HBr adsorbed on hydroxylated α-Al2O3(0001), with 5.1 terminal OH and 5.1 bridging OH per nm², coverage 0.73 per nm², intact by r²SCAN+rVV10 (remark: at best metastable, as a reacted form is lower in r2SCAN+rVV10) => substrate deformation energy E_def,sub 0.03 eV, E(adsorbate in adsorbed geometry) − E(relaxed free adsorbate) 0.00 eV, interaction energy between the distorted adsorbate and distorted surface -0.32 eV, E_c^nl contribution to E_ads -0.13 eV, ΔZPVE upon adsorption 0.05 eV, highest harmonic vibrational frequency of the adsorbate 2581 cm^-1
dried a-SiO2 with strained, exposed Si atoms and 1.4 free OH groups per nm², C atom (bonded to 3 H and O; C-O 1.44 Å; one of 2 alike) of intact adsorbed SiPh(OMe)3, coverage 0.69 per nm² by PBEsol ΔSCF on r²SCAN+rVV10 geometries (remark: not checked against measurements; one small patch, and a learned potential made the glass; the surface is metastable, as it has a lower form; at best metastable, as a reacted form is lower) => core-level C 1s binding-energy shift relative to C bonded to 3 H and O in gaseous SiPh(OMe)3 0.12 eV
the gas-phase protolysis SiHCl2NH2 + NH3 → SiHCl(NH2)2 + HCl by r²SCAN-D4//ωB97X-D3(BJ) (remark: the same calculation in ωB97M-V missed its lab check on activation energies; the saddle lies below the separated products) => enthalpy barrier at 298 K with respect to the free reactants on the singlet potential energy surface 5.5 kJ/mol
unfunctionalized (0001) face of hexagonal La2O3, S atom (in C2H5S; bonded to C, and to 3 La of the surface) of reacted EtSH (split into C2H5S (on La) and H (on O)), coverage 0.83 per nm² by PBEsol ΔSCF on r²SCAN+rVV10 geometries (remark: its lab check passed, but had no case like this; other products may be lower; a little less sure, as it converged slowly) => S 2p3/2 core-level binding energy (CLBE, from the surface's pre-adsorption vacuum level, aligned to one measured peak) 165.88 eV
hydroxylated m-HfO2(-111) with 2.3 terminal OH, 2.3 bridging OH and 2.3 H2O per nm², Cl atom (no bond to the surface; accepting 3 H bonds from O) of reacted SiCl4 (split into Cl3Si (on Hf and O) and Cl (with no bond to the surface)), coverage 0.76 per nm² by r²SCAN ΔSCF on r²SCAN+rVV10 geometries (remark: not checked against measurements; other products may be lower) => Cl 2p3/2 binding energy minus that of Cl bonded to Si in gaseous SiCl4 -4.49 eV, initial-state contribution to the Cl 2p3/2 core-level shift relative to Cl bonded to Si in gas-phase SiCl4 -3.24 eV, final-state component ΔE_final of the Cl 2p3/2 shift from Cl bonded to Si in SiCl4 gas -1.25 eV
reaction HfI4(g) + 3/2 (CH3)3CNH2(g) → HfN(s) + CH3C(CH2)CH3(g) + 1/2 CH3C(CH3)NH(g) + 1/2 CH3I(g) + 7/2 HI(g) by rev-vdW-DF2 (remark: this method missed its lab check, putting depositions too far uphill) => reaction energy (electronic) 3.40 eV, Gibbs free energy of reaction at 200 °C and 1 bar partial pressure of each gas 0.82 eV, Gibbs free energy of reaction at 300 °C and 1 bar partial pressure of each gas 0.41 eV, Gibbs free energy of reaction at 400 °C and 1 bar partial pressure of each gas -0.01 eV
wurtzite AlN in P63mc, Y on Al's site next to interstitial H, charge -1, Cs symmetry, local vibrational mode: the 2nd highest of 3 by HSE06 at r²SCAN's lattice => harmonic wavenumber ν̃ 1513 cm^-1
c-In2O3, carbon-on-oxygen substitution, net spin 0 μB at charge +6 and 1 μB at charge +5 by DFT-r2SCAN (remark: it has rearranged away from the named sites; one charge is never the lowest (negative U); an unsure charge correction; such values missed their lab check) => E_rel (q = +6, from the q = +5 geometry) 0.49 eV, electron–phonon coupling strength (Huang–Rhys factor) in charge state +6, from the geometry of charge state +5 16, 1D effective phonon energy ħΩ, charge +6, +6/+5 CCD 20 meV, 1D effective phonon energy ħΩ, charge +5, +6/+5 CCD 11 meV